Relaxed structures from a DFT study of interstitial F at the C core of the basal 90° Shockley partial in SiC (P63mc)

They can include metastable forms and reference structures, such as a clean host or a free molecule. Learned potentials proposed many of the starting structures, and made any amorphous part.

The defect in the dipole's cell (C448FSi448, charge +1), relaxed in r2SCAN:
897
Lattice="19.5527 -20.1928 -1.5565 17.7566 20.1928 1.5522 0 0 12.3107" pbc="T T T"
C 10.685 -3.049 -0.052
C 17.572 -17.966 -0.009
Si 19.36 -17.339 -0.003
C 19.45 -15.448 -0.004
Si 15.936 -14.798 -0.007
Si 21.235 -14.818 -0.003
C 15.971 -12.909 -0.008
C 21.281 -12.918 -0.007
Si 14.206 -12.283 -0.009
Si 19.51 -12.287 -0.008
Si 24.85 -12.301 -0.013
C 14.209 -10.411 -0.011
C 19.522 -10.396 -0.01
C 24.866 -10.393 -0.01
Si 12.434 -9.805 -0.008
Si 17.745 -9.769 -0.01
Si 23.084 -9.752 -0.009
Si 28.434 -9.757 -0.012
C 12.423 -7.935 -0.009
C 17.726 -7.876 -0.012
C 23.078 -7.843 -0.009
C 28.444 -7.83 -0.006
Si 8.892 -7.368 -0.023
Si 14.182 -7.299 -0.009
Si 19.494 -7.242 -0.011
Si 24.86 -7.195 -0.007
Si 30.237 -7.204 -0.014
C 8.903 -5.519 -0.048
C 14.146 -5.423 -0.005
C 19.442 -5.352 -0.012
C 24.832 -5.284 -0.004
C 30.263 -5.289 -0.019
Si 10.658 -4.901 -0.029
Si 5.414 -4.811 -0.015
Si 15.886 -4.756 -0.01
Si 21.206 -4.706 -0.012
Si 32.083 -4.69 -0.008
Si 26.621 -4.617 0.032
C 5.504 -2.916 -0.015
C 15.786 -2.861 -0.005
C 21.089 -2.81 -0.016
C 32.163 -2.785 -0.013
Si 14.002 -2.265 -0.011
Si 3.797 -2.235 0.017
Si 19.271 -2.199 -0.013
Si 24.643 -2.115 0.01
Si 30.374 -2.109 -0.026
C 13.709 -0.378 -0.022
C 19.051 -0.313 -0.012
C 36.005 -0.304 0.001
C 26.564 -2.683 0.092
C 4.067 -0.342 0.072
Si 5.954 0.234 0.122
F 8.65 -0.002 0.177
Si 27.167 0.537 0.37
C 8.11 -2.977 1.35
Si 25.076 0.535 1.401
C 20.223 -17.979 1.538
Si 22.026 -17.355 1.541
C 22.113 -15.461 1.536
C 16.803 -15.434 1.531
Si 18.579 -14.808 1.533
Si 23.911 -14.841 1.53
C 13.325 -12.887 1.53
C 18.623 -12.913 1.531
C 23.951 -12.933 1.528
Si 16.856 -12.285 1.529
Si 22.175 -12.29 1.531
C 11.55 -10.418 1.53
C 16.863 -10.403 1.528
C 22.192 -10.392 1.53
C 27.54 -10.404 1.527
Si 9.775 -9.813 1.53
Si 15.088 -9.785 1.528
Si 20.409 -9.761 1.529
Si 25.76 -9.749 1.529
C 9.77 -7.947 1.523
C 15.072 -7.903 1.527
C 20.395 -7.862 1.528
C 25.764 -7.829 1.531
Si 11.536 -7.333 1.527
Si 16.832 -7.262 1.527
Si 22.17 -7.224 1.529
Si 27.551 -7.185 1.537
C 11.513 -5.467 1.525
C 6.271 -5.44 1.522
C 16.782 -5.376 1.527
C 22.123 -5.33 1.528
C 27.559 -5.267 1.548
Si 8.046 -4.853 1.458
Si 13.247 -4.793 1.521
Si 18.535 -4.728 1.527
Si 23.895 -4.674 1.532
Si 29.386 -4.655 1.535
C 2.897 -2.866 1.549
C 13.157 -2.894 1.523
C 18.418 -2.834 1.526
C 23.777 -2.78 1.533
C 29.455 -2.759 1.535
Si 6.388 -2.35 1.537
Si 11.374 -2.316 1.506
Si 16.617 -2.219 1.529
Si 21.941 -2.174 1.528
Si 33.116 -2.175 1.531
C 11.057 -0.412 1.534
C 16.368 -0.334 1.532
C 21.69 -0.292 1.524
C 33.355 -0.282 1.504
Si 14.536 0.278 1.536
Si 19.891 0.329 1.53
Si 35.153 0.336 1.528
Si 29.922 0.393 1.526
C 8.964 2.19 1.532
C 14.367 2.172 1.531
C 19.721 2.221 1.534
C 24.907 2.387 1.549
Si 10.76 2.797 1.525
Si 16.146 2.818 1.532
Si 21.466 2.866 1.535
Si 31.853 2.891 1.547
C 5.245 4.701 1.546
C 10.693 4.682 1.531
C 16.062 4.709 1.536
C 21.393 4.751 1.543
C 31.918 4.776 1.546
Si 7.05 5.32 1.523
Si 12.474 5.327 1.535
Si 17.835 5.354 1.538
Si 28.423 5.454 1.55
C 7.075 7.237 1.534
C 12.446 7.232 1.54
C 17.796 7.25 1.542
C 23.118 7.285 1.549
C 28.425 7.318 1.545
Si 10.656 7.859 1.539
Si 16.012 7.869 1.541
Si 21.341 7.888 1.546
C 10.659 9.774 1.544
C 16.008 9.764 1.544
C 21.33 9.766 1.546
C 26.645 9.774 1.543
Si 14.231 10.403 1.545
Si 19.559 10.397 1.546
Si 24.869 10.381 1.544
C 14.254 12.309 1.549
C 19.575 12.289 1.549
C 24.87 12.251 1.54
Si 16.043 12.93 1.549
Si 21.35 12.9 1.547
C 21.395 14.786 1.55
Si 27.661 -2.093 1.608
C 1.344 -0.315 1.555
Si 3.151 0.306 1.571
Si 9.334 0.357 1.583
C 3.348 2.197 1.56
C 30.079 2.286 1.56
Si 5.174 2.8 1.559
Si 26.659 2.99 1.602
C 26.662 4.846 1.575
Si 23.145 5.405 1.551
Si 26.65 7.912 1.551
C 16.1 14.824 1.553
Si 17.895 15.45 1.555
C 18.007 17.347 1.563
Si 16.255 17.994 1.558
C 28.152 -0.24 1.737
C 6.715 -0.516 1.819
C 8.217 -0.53 2.645
Si 8.812 -2.348 2.938
C 8.881 -5.463 3.03
Si 10.626 -4.836 3.047
C 10.578 -2.938 3.049
Si 24.684 -2.118 3.042
C 30.816 -0.251 3.017
C 24.408 -0.236 2.998
Si 22.553 0.361 3.043
Si 7.915 2.78 3.033
C 17.569 -17.966 3.07
Si 19.357 -17.34 3.074
C 19.448 -15.448 3.072
Si 15.946 -14.785 3.071
Si 21.234 -14.818 3.073
C 15.976 -12.901 3.07
C 21.281 -12.918 3.07
Si 14.207 -12.283 3.07
Si 19.509 -12.287 3.07
Si 24.849 -12.301 3.066
C 14.208 -10.41 3.067
C 19.522 -10.396 3.068
C 24.866 -10.393 3.068
Si 12.435 -9.802 3.065
Si 17.745 -9.77 3.067
Si 23.084 -9.752 3.069
Si 28.433 -9.756 3.069
C 12.424 -7.932 3.059
C 17.727 -7.878 3.065
C 23.079 -7.843 3.068
C 28.444 -7.829 3.077
Si 8.885 -7.332 3.052
Si 14.181 -7.292 3.059
Si 19.494 -7.243 3.066
Si 24.861 -7.196 3.069
Si 30.237 -7.205 3.078
C 14.141 -5.412 3.054
C 19.441 -5.353 3.065
C 24.834 -5.288 3.068
C 30.265 -5.289 3.086
Si 5.417 -4.811 3.075
Si 15.883 -4.752 3.061
Si 21.205 -4.707 3.066
Si 32.089 -4.698 3.077
Si 26.624 -4.619 3.076
C 5.509 -2.934 3.087
C 15.773 -2.857 3.062
C 21.083 -2.815 3.065
C 32.183 -2.803 3.082
C 26.573 -2.688 3.078
Si 13.983 -2.257 3.063
Si 3.79 -2.243 3.089
Si 19.268 -2.199 3.064
Si 30.412 -2.113 3.072
C 13.682 -0.373 3.102
C 3.954 -0.342 3.125
C 19.038 -0.315 3.058
C 35.994 -0.303 3.077
Si 11.825 0.218 3.138
Si 0.491 0.323 3.094
Si 17.235 0.31 3.062
Si 32.558 0.359 3.055
C 6.054 2.149 3.094
C 11.657 2.12 3.081
C 17.062 2.203 3.068
C 22.351 2.248 3.076
C 32.706 2.253 3.08
C 27.523 2.376 3.149
Si 13.453 2.784 3.079
Si 18.821 2.843 3.07
Si 24.068 2.93 3.099
Si 34.479 2.869 3.081
Si 29.273 2.996 3.095
C 7.94 4.677 3.056
C 13.374 4.681 3.075
C 18.737 4.73 3.076
C 24.027 4.802 3.1
C 29.297 4.848 3.085
Si 9.755 5.294 3.071
Si 15.156 5.335 3.078
Si 20.498 5.375 3.081
Si 25.78 5.444 3.108
Si 31.067 5.432 3.085
C 9.757 7.215 3.078
C 15.121 7.238 3.081
C 20.462 7.264 3.084
C 25.768 7.312 3.094
Si 7.975 7.872 3.077
Si 13.334 7.863 3.082
Si 18.682 7.879 3.082
Si 23.993 7.905 3.088
Si 29.309 7.912 3.085
C 13.333 9.768 3.085
C 18.673 9.767 3.084
C 23.985 9.773 3.084
Si 11.554 10.421 3.084
Si 16.9 10.399 3.084
Si 22.214 10.394 3.084
C 11.571 12.343 3.088
C 16.922 12.298 3.088
C 22.224 12.278 3.084
Si 18.703 12.919 3.088
Si 23.998 12.876 3.078
Si 13.369 12.951 3.087
C 18.759 14.81 3.092
C 13.415 14.851 3.088
Si 20.544 15.43 3.092
Si 15.224 15.466 3.091
C 15.33 17.365 3.094
Si 18.914 17.981 3.101
Si 5.736 0.256 3.176
Si 27.872 0.563 3.443
Si 8.272 0.231 4.376
C 8.064 -2.991 4.539
Si 29.966 0.538 4.474
C 8.763 2.094 4.544
C 20.219 -17.977 4.614
Si 22.018 -17.35 4.62
C 22.11 -15.458 4.613
C 16.802 -15.437 4.61
Si 18.579 -14.81 4.612
Si 23.906 -14.836 4.609
C 13.32 -12.893 4.608
C 18.623 -12.914 4.61
C 23.949 -12.93 4.606
Si 16.856 -12.285 4.609
Si 22.174 -12.289 4.609
C 11.548 -10.413 4.602
C 16.863 -10.402 4.606
C 22.191 -10.391 4.608
C 27.539 -10.406 4.605
Si 9.773 -9.804 4.604
Si 15.088 -9.782 4.603
Si 20.41 -9.76 4.607
Si 25.76 -9.749 4.607
C 9.766 -7.931 4.594
C 15.071 -7.898 4.598
C 20.397 -7.86 4.605
C 25.763 -7.827 4.61
Si 11.537 -7.331 4.588
Si 16.832 -7.262 4.601
Si 22.173 -7.221 4.606
Si 27.546 -7.176 4.615
C 11.519 -5.464 4.576
C 6.266 -5.447 4.612
C 16.781 -5.376 4.599
C 22.13 -5.324 4.605
C 27.536 -5.243 4.627
Si 8.028 -4.854 4.575
Si 13.262 -4.809 4.594
Si 18.534 -4.729 4.602
Si 23.907 -4.667 4.605
Si 29.34 -4.604 4.611
C 2.902 -2.861 4.633
C 13.196 -2.926 4.595
C 18.417 -2.835 4.601
C 23.812 -2.765 4.596
C 29.337 -2.631 4.607
Si 11.435 -2.375 4.605
Si 6.377 -2.287 4.629
Si 16.62 -2.222 4.599
Si 21.954 -2.172 4.596
Si 33.127 -2.175 4.612
C 1.336 -0.315 4.644
C 16.4 -0.335 4.602
C 21.691 -0.292 4.571
C 33.357 -0.284 4.609
Si 14.592 0.282 4.609
Si 19.891 0.328 4.587
Si 35.152 0.336 4.62
Si 25.116 0.387 4.597
C 3.347 2.197 4.643
C 14.392 2.175 4.608
C 19.717 2.221 4.607
C 24.954 2.285 4.631
C 30.137 2.388 4.623
Si 10.672 2.686 4.603
Si 5.17 2.806 4.638
Si 16.161 2.823 4.61
Si 21.46 2.866 4.612
Si 31.887 2.934 4.621
C 10.647 4.617 4.612
C 5.243 4.703 4.629
C 16.068 4.712 4.615
C 21.39 4.753 4.619
C 31.938 4.805 4.622
Si 7.048 5.32 4.607
Si 12.45 5.296 4.613
Si 17.839 5.357 4.617
Si 23.138 5.418 4.627
Si 28.423 5.444 4.633
C 7.075 7.236 4.616
C 12.433 7.214 4.617
C 17.798 7.252 4.621
C 23.114 7.294 4.626
C 28.423 7.312 4.625
Si 10.652 7.859 4.618
Si 16.014 7.871 4.62
Si 21.339 7.893 4.623
Si 26.65 7.914 4.63
C 10.658 9.774 4.622
C 16.008 9.765 4.623
C 21.33 9.772 4.623
C 26.644 9.777 4.622
Si 14.231 10.405 4.623
Si 19.559 10.399 4.623
Si 24.87 10.39 4.621
C 14.254 12.311 4.626
C 19.576 12.29 4.626
C 24.871 12.265 4.619
Si 16.044 12.931 4.627
Si 21.351 12.902 4.625
C 16.1 14.825 4.63
C 21.397 14.785 4.629
Si 17.896 15.452 4.632
C 18.009 17.35 4.639
Si 16.253 17.994 4.634
Si 27.379 -2.064 4.674
C 6.54 -0.388 4.739
Si 3.134 0.307 4.665
Si 26.665 2.972 4.676
C 26.659 4.833 4.65
C 11.037 -0.539 4.78
C 26.89 -0.233 4.798
C 9.52 -0.543 5.466
Si 9.013 -2.365 5.999
C 17.573 -17.967 6.147
Si 15.936 -14.799 6.148
C 15.971 -12.91 6.146
C 21.282 -12.918 6.149
Si 14.206 -12.283 6.145
Si 19.51 -12.287 6.148
Si 24.848 -12.302 6.144
C 14.209 -10.411 6.141
C 19.523 -10.396 6.145
C 24.865 -10.394 6.146
Si 12.435 -9.805 6.138
Si 17.745 -9.769 6.144
Si 23.083 -9.752 6.146
Si 28.434 -9.757 6.144
C 12.425 -7.936 6.126
C 17.727 -7.877 6.141
C 23.078 -7.843 6.146
C 28.444 -7.83 6.149
Si 8.887 -7.337 6.136
Si 14.182 -7.297 6.136
Si 19.495 -7.242 6.143
Si 24.86 -7.195 6.148
Si 30.236 -7.204 6.141
C 8.896 -5.469 6.12
C 14.146 -5.418 6.133
C 19.443 -5.353 6.141
C 30.263 -5.289 6.137
Si 10.665 -4.9 6.131
Si 15.889 -4.757 6.138
Si 21.207 -4.706 6.142
Si 32.083 -4.69 6.147
C 10.678 -3.065 6.13
C 15.791 -2.864 6.139
C 21.092 -2.811 6.137
C 32.164 -2.785 6.142
Si 14.012 -2.268 6.137
Si 19.275 -2.199 6.137
Si 30.374 -2.109 6.129
C 19.06 -0.314 6.137
C 24.23 -0.261 6.1
C 30.64 -0.218 6.081
Si 17.251 0.309 6.142
Si 22.486 0.351 6.123
Si 32.492 0.369 6.127
C 11.676 2.101 6.139
C 17.068 2.202 6.148
C 22.341 2.247 6.147
Si 7.909 2.74 6.109
Si 13.466 2.788 6.143
Si 18.826 2.842 6.15
C 7.942 4.652 6.145
Si 9.75 5.284 6.147
Si 19.36 -17.34 6.155
C 19.45 -15.449 6.152
Si 21.236 -14.819 6.154
C 24.832 -5.285 6.152
Si 5.425 -4.793 6.153
Si 26.62 -4.617 6.187
C 5.521 -2.894 6.175
C 26.564 -2.683 6.247
Si 3.79 -2.232 6.182
Si 24.643 -2.115 6.165
C 13.793 -0.378 6.156
C 3.985 -0.333 6.229
C 36 -0.304 6.154
Si 12.004 0.203 6.182
Si 0.48 0.325 6.173
Si 5.792 0.279 6.245
C 6.054 2.158 6.201
C 32.695 2.254 6.158
C 27.511 2.353 6.227
Si 24.062 2.934 6.152
Si 29.264 2.944 6.177
Si 34.476 2.866 6.162
C 13.376 4.68 6.15
C 18.739 4.73 6.155
C 24.024 4.804 6.158
C 29.29 4.817 6.17
Si 15.159 5.336 6.152
Si 20.5 5.375 6.159
Si 25.779 5.442 6.182
Si 31.06 5.421 6.162
C 9.755 7.209 6.155
C 15.121 7.237 6.157
C 20.463 7.265 6.162
C 25.767 7.31 6.169
Si 7.975 7.872 6.156
Si 13.333 7.858 6.155
Si 18.683 7.88 6.16
Si 23.994 7.907 6.165
Si 29.308 7.916 6.16
C 13.334 9.763 6.16
C 18.674 9.768 6.162
C 23.986 9.777 6.161
Si 11.556 10.416 6.162
Si 16.901 10.4 6.162
Si 22.214 10.396 6.162
C 11.576 12.332 6.166
C 16.923 12.299 6.166
C 22.223 12.278 6.164
Si 13.371 12.949 6.167
Si 18.705 12.921 6.166
Si 23.996 12.875 6.161
C 13.42 14.847 6.17
C 18.761 14.812 6.171
Si 20.547 15.434 6.171
Si 15.227 15.466 6.17
C 15.336 17.363 6.173
Si 18.913 17.981 6.182
Si 27.166 0.536 6.526
Si 9.462 0.2 7.224
C 8.176 -2.862 7.647
Si 25.075 0.535 7.557
C 8.932 2.1 7.59
C 20.222 -17.978 7.699
Si 22.024 -17.354 7.708
C 22.113 -15.461 7.696
C 16.803 -15.435 7.687
Si 18.58 -14.808 7.689
Si 23.91 -14.84 7.693
C 13.326 -12.888 7.685
C 18.623 -12.914 7.686
C 23.95 -12.933 7.687
Si 16.856 -12.286 7.684
Si 22.175 -12.29 7.688
C 11.552 -10.418 7.681
C 16.864 -10.403 7.682
C 22.191 -10.392 7.686
C 27.54 -10.407 7.683
Si 9.776 -9.817 7.679
Si 15.089 -9.787 7.68
Si 20.409 -9.761 7.685
Si 25.76 -9.75 7.685
C 9.774 -7.953 7.667
C 15.072 -7.905 7.675
C 20.394 -7.862 7.683
C 25.764 -7.83 7.687
Si 11.548 -7.36 7.669
Si 16.832 -7.264 7.679
Si 22.17 -7.224 7.684
Si 27.551 -7.185 7.692
C 11.539 -5.511 7.659
C 6.293 -5.414 7.686
C 16.785 -5.379 7.676
C 22.122 -5.33 7.684
C 27.559 -5.267 7.703
Si 8.074 -4.813 7.662
Si 13.265 -4.814 7.672
Si 18.538 -4.73 7.679
Si 23.895 -4.674 7.688
Si 29.386 -4.655 7.69
C 2.887 -2.862 7.706
C 13.204 -2.918 7.673
C 18.428 -2.837 7.677
C 23.777 -2.781 7.688
C 29.455 -2.759 7.69
Si 11.432 -2.371 7.668
Si 6.423 -2.304 7.706
Si 16.633 -2.223 7.677
Si 21.941 -2.174 7.683
Si 33.116 -2.175 7.686
C 11.15 -0.469 7.707
C 1.32 -0.314 7.716
C 16.414 -0.336 7.686
C 21.69 -0.292 7.68
C 33.355 -0.282 7.66
Si 3.108 0.315 7.736
Si 14.61 0.278 7.698
Si 19.892 0.328 7.685
Si 35.153 0.335 7.685
Si 29.923 0.393 7.681
C 3.332 2.202 7.72
C 14.387 2.172 7.687
C 19.721 2.22 7.689
C 30.079 2.286 7.715
C 24.907 2.387 7.705
Si 10.765 2.744 7.679
Si 5.15 2.818 7.722
Si 16.158 2.821 7.688
Si 21.466 2.866 7.691
Si 31.854 2.891 7.702
C 10.674 4.646 7.686
C 5.236 4.71 7.705
C 16.066 4.711 7.692
C 21.393 4.751 7.698
C 26.662 4.846 7.729
C 31.919 4.777 7.701
Si 7.043 5.321 7.68
Si 12.467 5.311 7.691
Si 17.838 5.356 7.694
Si 23.145 5.405 7.706
Si 28.423 5.455 7.705
C 7.073 7.236 7.692
C 12.439 7.221 7.695
C 17.797 7.252 7.697
C 23.118 7.286 7.703
C 28.424 7.32 7.699
Si 10.652 7.856 7.695
Si 16.013 7.87 7.697
Si 21.342 7.892 7.701
Si 26.649 7.914 7.704
C 10.658 9.772 7.699
C 16.008 9.765 7.7
C 21.332 9.773 7.702
C 26.644 9.777 7.695
Si 14.231 10.402 7.7
Si 19.562 10.401 7.701
Si 24.871 10.39 7.7
C 14.254 12.308 7.704
C 19.58 12.294 7.705
C 24.873 12.264 7.698
Si 16.043 12.93 7.705
Si 21.356 12.908 7.703
C 16.099 14.824 7.708
C 21.405 14.796 7.71
Si 17.894 15.451 7.71
C 18.005 17.348 7.716
Si 16.253 17.994 7.712
Si 27.661 -2.093 7.763
Si 26.659 2.99 7.757
C 6.635 -0.369 7.864
C 28.153 -0.24 7.892
C 7.991 -0.053 8.299
C 17.568 -17.965 9.227
Si 19.357 -17.339 9.234
C 19.448 -15.447 9.23
Si 15.946 -14.785 9.226
Si 21.233 -14.817 9.232
C 15.978 -12.902 9.225
C 21.28 -12.917 9.227
Si 14.209 -12.285 9.225
Si 19.509 -12.287 9.226
Si 24.852 -12.305 9.223
C 14.211 -10.413 9.222
C 19.522 -10.396 9.224
C 24.867 -10.396 9.224
Si 12.437 -9.81 9.22
Si 17.744 -9.771 9.222
Si 23.084 -9.753 9.224
Si 28.434 -9.757 9.224
C 12.428 -7.944 9.214
C 17.724 -7.878 9.221
C 23.079 -7.843 9.223
C 28.444 -7.83 9.232
Si 8.893 -7.362 9.202
Si 14.185 -7.304 9.213
Si 19.493 -7.243 9.222
Si 24.861 -7.197 9.225
Si 30.237 -7.205 9.233
C 8.907 -5.504 9.188
C 14.154 -5.429 9.207
C 19.44 -5.354 9.221
C 24.834 -5.288 9.224
C 30.264 -5.289 9.241
Si 10.679 -4.932 9.199
Si 5.419 -4.801 9.224
Si 15.893 -4.759 9.215
Si 21.204 -4.708 9.222
Si 32.089 -4.698 9.233
Si 26.623 -4.619 9.232
C 10.726 -3.105 9.2
C 5.505 -2.899 9.222
C 15.803 -2.865 9.212
C 21.084 -2.816 9.221
C 32.183 -2.803 9.237
C 26.572 -2.688 9.234
Si 14.025 -2.269 9.212
Si 3.776 -2.236 9.244
Si 19.27 -2.201 9.221
Si 24.683 -2.119 9.198
Si 30.412 -2.113 9.228
C 13.758 -0.38 9.231
C 19.045 -0.317 9.219
C 30.816 -0.251 9.172
C 35.991 -0.302 9.238
C 24.407 -0.236 9.154
Si 11.922 0.19 9.24
Si 17.248 0.307 9.227
Si 22.552 0.36 9.199
Si 32.558 0.359 9.211
C 11.673 2.097 9.223
C 17.066 2.201 9.227
C 22.351 2.247 9.232
C 32.706 2.253 9.235
Si 7.91 2.744 9.168
Si 13.461 2.781 9.229
Si 18.823 2.843 9.227
Si 34.479 2.869 9.237
Si 29.273 2.996 9.25
C 7.943 4.65 9.198
C 13.375 4.677 9.229
C 18.738 4.73 9.232
C 29.297 4.848 9.239
Si 9.752 5.282 9.224
Si 15.157 5.335 9.232
Si 20.499 5.375 9.235
Si 31.068 5.431 9.239
C 9.755 7.207 9.232
C 15.12 7.237 9.235
C 20.462 7.264 9.237
C 25.768 7.311 9.247
Si 7.975 7.868 9.232
Si 13.332 7.859 9.236
Si 18.683 7.88 9.236
Si 23.994 7.905 9.242
Si 29.31 7.911 9.238
C 13.332 9.765 9.239
C 18.674 9.768 9.238
C 23.986 9.773 9.237
Si 11.554 10.42 9.239
Si 16.9 10.4 9.239
Si 22.218 10.399 9.239
C 11.571 12.343 9.242
C 16.923 12.299 9.242
C 22.232 12.288 9.241
Si 18.703 12.921 9.243
Si 24.009 12.889 9.238
Si 13.369 12.951 9.242
C 18.758 14.812 9.247
C 13.414 14.851 9.243
Si 20.541 15.434 9.248
Si 15.223 15.467 9.247
C 15.329 17.365 9.249
Si 9.049 -2.429 9.319
C 3.929 -0.338 9.279
Si 0.487 0.324 9.26
Si 5.686 0.278 9.334
C 6.036 2.158 9.253
C 27.523 2.376 9.304
Si 24.067 2.93 9.254
C 24.027 4.802 9.255
Si 25.78 5.444 9.263
Si 18.904 17.982 9.257
Si 27.872 0.563 9.598
Si 8.318 0.251 10.271
C 9.597 -0.988 10.575
Si 29.965 0.538 10.63
C 9.774 -7.955 10.747
Si 8.012 -4.949 10.726
C 8.016 -3.137 10.664
Si 11.533 -2.441 10.731
C 11.095 -0.625 10.715
C 21.691 -0.293 10.73
Si 19.891 0.327 10.749
C 8.797 2.073 10.68
Si 10.682 2.682 10.737
C 20.222 -17.976 10.771
Si 22.025 -17.352 10.779
C 22.113 -15.459 10.769
C 16.801 -15.437 10.766
Si 18.578 -14.809 10.768
Si 23.91 -14.839 10.767
C 13.323 -12.895 10.764
C 18.622 -12.914 10.765
C 23.95 -12.932 10.762
Si 16.856 -12.285 10.765
Si 22.175 -12.29 10.764
C 11.553 -10.419 10.761
C 16.863 -10.402 10.763
C 22.191 -10.391 10.763
C 27.54 -10.406 10.759
Si 9.777 -9.819 10.758
Si 15.088 -9.784 10.761
Si 20.41 -9.76 10.762
Si 25.761 -9.749 10.762
C 15.069 -7.901 10.759
C 20.396 -7.86 10.761
C 25.763 -7.827 10.765
Si 11.545 -7.355 10.755
Si 16.83 -7.263 10.76
Si 22.172 -7.221 10.762
Si 27.546 -7.176 10.77
C 6.243 -5.485 10.756
C 11.542 -5.5 10.751
C 16.78 -5.377 10.76
C 22.129 -5.324 10.761
C 27.536 -5.243 10.782
Si 13.287 -4.836 10.752
Si 18.534 -4.729 10.76
Si 23.906 -4.667 10.761
Si 29.34 -4.604 10.766
C 13.27 -2.966 10.752
C 2.895 -2.861 10.785
C 18.419 -2.836 10.761
C 23.811 -2.765 10.752
C 29.337 -2.631 10.762
Si 6.39 -2.313 10.757
Si 16.622 -2.224 10.762
Si 21.953 -2.172 10.754
Si 33.126 -2.176 10.769
Si 27.379 -2.064 10.829
C 6.621 -0.414 10.799
C 1.347 -0.315 10.808
C 16.398 -0.338 10.766
C 33.356 -0.284 10.767
Si 3.155 0.306 10.842
Si 14.587 0.277 10.767
Si 35.151 0.337 10.779
Si 25.116 0.387 10.753
C 3.356 2.196 10.807
C 14.39 2.171 10.764
C 19.716 2.22 10.765
C 24.954 2.285 10.786
C 30.137 2.388 10.778
Si 5.186 2.8 10.812
Si 16.158 2.821 10.766
Si 21.46 2.866 10.768
Si 31.887 2.933 10.776
Si 26.665 2.972 10.831
C 10.651 4.616 10.759
C 5.248 4.698 10.79
C 16.068 4.71 10.769
C 21.39 4.752 10.774
C 26.659 4.833 10.805
C 31.938 4.805 10.777
Si 7.056 5.303 10.764
Si 12.45 5.295 10.766
Si 17.838 5.356 10.771
Si 23.138 5.418 10.782
Si 28.423 5.444 10.788
C 7.078 7.226 10.769
C 12.434 7.213 10.772
C 17.798 7.251 10.775
C 23.114 7.293 10.78
C 28.425 7.312 10.78
Si 10.652 7.857 10.771
Si 16.013 7.87 10.774
Si 21.339 7.892 10.776
Si 26.651 7.91 10.784
C 10.658 9.773 10.776
C 16.008 9.765 10.777
C 21.329 9.771 10.775
C 26.646 9.771 10.774
Si 14.231 10.405 10.777
Si 19.56 10.4 10.778
Si 24.87 10.381 10.775
C 14.254 12.311 10.78
C 19.577 12.292 10.78
C 24.873 12.253 10.772
Si 16.043 12.931 10.781
Si 21.352 12.905 10.781
C 16.098 14.825 10.785
C 21.399 14.793 10.782
Si 17.893 15.452 10.787
C 18.004 17.351 10.796
Si 16.25 17.994 10.791
C 26.891 -0.233 10.954
Si 9.001 -2.427 12.006
C 30.638 -0.218 12.237
C 24.231 -0.261 12.256
Si 11.867 0.201 12.273
Si 0.487 0.325 12.332
Si 17.237 0.308 12.305
Si 22.487 0.352 12.28
Si 32.49 0.369 12.283
C 11.652 2.111 12.278
C 17.063 2.201 12.306
C 22.342 2.247 12.303
C 32.693 2.254 12.314
Si 7.952 2.721 12.284
Si 13.449 2.782 12.292
Si 18.822 2.84 12.306
Si 24.062 2.935 12.308
Si 29.264 2.944 12.333
Si 34.474 2.866 12.318
C 7.959 4.643 12.298
C 13.373 4.68 12.304
C 18.737 4.729 12.311
C 24.024 4.804 12.314
C 29.291 4.817 12.326
Si 9.76 5.289 12.3
Si 15.156 5.334 12.306
Si 20.498 5.374 12.314
Si 25.78 5.441 12.337
Si 31.061 5.42 12.318
C 9.758 7.213 12.308
C 15.121 7.237 12.311
C 20.462 7.264 12.316
C 25.768 7.309 12.325
Si 7.977 7.87 12.308
Si 13.335 7.862 12.309
Si 18.683 7.879 12.315
Si 23.993 7.903 12.32
Si 29.311 7.912 12.317
C 13.335 9.766 12.314
C 18.674 9.767 12.316
C 23.984 9.771 12.316
Si 11.557 10.416 12.316
Si 16.9 10.4 12.317
Si 22.209 10.387 12.317
C 11.576 12.332 12.32
C 16.922 12.299 12.32
C 22.213 12.264 12.318
Si 23.983 12.849 12.312
Si 13.371 12.948 12.322
Si 18.703 12.92 12.321
C 13.42 14.847 12.326
C 18.759 14.811 12.324
Si 20.543 15.434 12.326
Si 15.226 15.465 12.326
C 15.335 17.363 12.33
Si 18.911 17.981 12.339
C 6.104 2.134 12.357
C 27.511 2.353 12.382
